Calculated properties

Compound  Space group  Functional  Remark  Result
La6CO5  C2/m  hybrid DFT (HSE06)  -  calculated VBM–CBM gap 0.00 eV
PbCaBa  Pnma  hybrid DFT (HSE06)  doubtful: it includes the strain energy of another functional's geometry  E_f -0.72 eV per atom